crystal & system & functional & remark & result \\
\hline
O-doped GaSb (F-43m, 5.5×10²⁰ cm⁻³, 3.12% of Sb sites substituted) & neutral dopant superlattice, lattice fixed at the undoped r2SCAN+rVV10 value, 3m site, without SOC & LAK on r²SCAN geometries & not checked against measurements; another form is close in energy, and other methods may prefer it; its carriers are neither clearly free nor bound & band velocity relative to the undoped band's (corrected for the array's band folding, conduction band, at the level that one electron per dopant would reach) 0.81; spectral weight kept by the unfolded band (conduction band, at the level that one electron per dopant would reach) 60 %; share of the band on O (conduction band, at the level that one electron per dopant would reach) 0.9 %; share of the band on the replaced atom before doping (conduction band, at the level that one electron per dopant would reach) 1.6 % \\
orthorhombic Pmc2₁ MgZnO2 with F at 2.6×10²¹ cm⁻³ on 6.25% of O sites & ordered alloy, periodic array of neutral dopants, site beside 2 Mg and 2 Zn, at the undoped r2SCAN lattice, site symmetry m, no spin-orbit coupling & TASK on r²SCAN geometries & not checked against measurements; another form is close in energy, and other methods may prefer it & band velocity relative to the undoped band's (corrected for the array's band folding, at the Fermi surface) 0.99; spectral weight kept by the unfolded band (at the Fermi surface) 95 %; share of the band on F (at the Fermi surface) 2.6 %; share of the band on the replaced atom before doping (at the Fermi surface) 3.5 % \\